First-principles data

Compound & Symmetry & Method & Remark & Magnetic moment [μB/atom] \\
\hline
triclinic Ba7B16O31 & P1 & DFT (r2SCAN) & - & 0.00 \\
monoclinic Nb5SnSe8 & C2/m & DFT (r2SCAN) & - & 0.00 \\
rhombohedral CdCs4P2 & R-3m & r2SCAN+rVV10 & - & 0.00 \\
L10 AuCu & P4/mmm & DFT (r2SCAN) & - & 0.00 \\
BaS2 & I4/mcm & r2SCAN+D3 & - & 0.00 \\
tetragonal PbHf3 & I4/mmm & DFT (r2SCAN) & - & 0.00 \\
Nd2ReOs3B4 & C2 & DFT (r2SCAN) & 4f moments left out & 0.00 \\
tetragonal Tl3Y2O2 & P4/mmm & r2SCAN+rVV10 & - & 0.00 \\
cubic ScTl2LiCl6 & Fm-3m & r2SCAN+rVV10 & - & 0.00 \\
monoclinic Mo4O11I2 & C2 & r2SCAN+rVV10 & - & 0.00 \\
hexagonal Ti2ScB6 & P6/mmm & DFT (r2SCAN) & - & 0.00 \\
monoclinic LiAlF4 (lithium tetrafluoroaluminate) & C2/c & DFT (r2SCAN) & - & 0.00 \\